According to r2SCAN+rVV10, trigonal Nb2Te3S (space group #156) has a shortest Nb–S bond length of 2.50 angstrom and a shortest Nb–Te bond length of 2.79 angstrom.